DFT results

When orthorhombic Ca2Pd3As3 [#71] is calculated with r2SCAN, the formation enthalpy is -0.9 eV per atom.

We ran r2SCAN on triclinic lutetium pyrogermanate [#2] and found that its formation enthalpy is -2.8 eV per atom.

When hexagonal Ti6SiAs2 [#189] is calculated with r2SCAN, the formation enthalpy is -0.9 eV per atom.

When Zr6AgBi2 [P-62m] is calculated with r2SCAN, the formation enthalpy is -0.3 eV per atom.

We ran r2SCAN on gamma-brass Fe2Zn11 and found that its formation enthalpy is 0.0 eV per atom.

We ran r2SCAN on tetragonal La2CuZnAs2O2 [#115] and found that its formation enthalpy is -2.0 eV per atom.

We ran r2SCAN on monoclinic Nd2CoGe2 [#12] and found that its formation enthalpy is -0.7 eV per atom.

When tetragonal Fe4AlSi3 [#123] is calculated with r2SCAN, the formation enthalpy is -0.3 eV per atom.

We ran r2SCAN on rhombohedral Sc8P3Te3S [#166] and found that its formation enthalpy is -1.5 eV per atom.

When YZrRu2 [Fm-3m] is calculated with r2SCAN, the formation enthalpy is -0.5 eV per atom.

When ScNb3(PO4)6 [R3] is calculated with r2SCAN, the formation enthalpy is -2.7 eV per atom.

We ran r2SCAN+U on cubic Rb4CaMn3F12 [#229] and found that its formation enthalpy is -3.2 eV per atom.

When Y2ScP2 [P4/mbm] is calculated with r2SCAN, the formation enthalpy is -1.4 eV per atom.

We ran r2SCAN+rVV10 on triclinic TcHBrCl6 [#1] and found that its formation enthalpy is -0.7 eV per atom.

When tetragonal K2NiCl4 [#139] is calculated with r2SCAN+U+rVV10, the formation enthalpy is -1.7 eV per atom.

When orthorhombic SrCoHf2N4 [#63] is calculated with r2SCAN, the formation enthalpy is -1.4 eV per atom.

We ran r2SCAN on orthorhombic YMn2AsN [#63] and found that its formation enthalpy is -1.0 eV per atom.

When orthorhombic VRhAs [#62] is calculated with r2SCAN, the formation enthalpy is -0.6 eV per atom.

When trigonal Cs3BiU2S9 [#164] is calculated with r2SCAN+rVV10, the formation enthalpy is -1.3 eV per atom.

When Tl2TbScTe4 [P2/m] is calculated with r2SCAN+rVV10, the formation enthalpy is -1.2 eV per atom.

We ran r2SCAN on orthorhombic Y2RuIrZn [#44] and found that its formation enthalpy is -0.6 eV per atom.

We ran r2SCAN on Ti2Co3Si [P63/mmc] and found that its formation enthalpy is -0.5 eV per atom.

When orthorhombic SrAu5Si2 [#71] is calculated with r2SCAN, the formation enthalpy is -0.4 eV per atom.

We ran r2SCAN on LaRu2Al3 [Cmcm] and found that its formation enthalpy is -0.6 eV per atom.